[r2SCAN+U] Ni2Sc2O5 (P-3m1): formation enthalpy = -2.59 eV per atom
[r²SCAN] CoPdGa₃ intermetallic (#156): volume = 14.7 Å3/atom